1. PbTl₂Ca in #152: DFT-r2SCAN share of sunlight that a flat surface absorbs 17 %, plasmonic quality −ε1/ε2 at 532 nm 1.87, reflectance at 532 nm 80 %, transmittance of daylight through a film 10 nm thick 29 %, contrast of the reflectance between polarisations at 532 nm 1 points, ratio of the second-greatest to the greatest of the three principal plasma energies 0.90
2. AuSb₄ in #166: DFT-r2SCAN share of sunlight that a flat surface absorbs 25 %, plasmonic quality −ε1/ε2 at 633 nm 0.66, reflectance at 633 nm 75 %, transmittance of daylight through a film 10 nm thick 12 %, contrast of the reflectance between polarisations at 633 nm 3 points, mean ε2 of the transitions between bands from 800 to 2500 nm 63.8